First-principles data

At the one-shot HSE06 on r2SCAN+rVV10 orbitals and geometries level, a slab model of the orthorhombic Pca21 Hf0.5Zr0.5O2 (011) surface (free-standing, 8 cation layers) (polar axis c, Hf and Zr in alternate planes, at +1.5% biaxial strain, bare) (remark: this method missed its lab check; it may have no barrier to the lower form; only metastable; the k-mesh can miss a band edge) shows an ionisation energy from the bulk band edge (polarisation's positive face) of 6.37 eV and an ionization energy from the bulk VBM at the negative polar surface of 8.01 eV.